r²SCAN molecular dynamics gives the recoil ejection of SiF from the surface of Si(111), with one F on each top Si atom (kick along the outward normal to the group SiF as a whole, which has 3 Si-Si bonds to the surface and whose Si lies 1.61 Å below the highest atom, 1.15 nm² cell at 0 K, one trajectory after a recoil of 7.628 eV) a rise of the SiF (at 9.45 fs) of 0.52 Å, a rise of the SiF (at 20.08 fs) of 1.03 Å, a rise of the SiF (at 33.76 fs) of 1.54 Å, a rise of the SiF (at 50.28 fs) of 2.03 Å, a rise of the SiF (at 68.81 fs) of 2.52 Å and a rise of the SiF (at 91.69 fs) of 3.04 Å.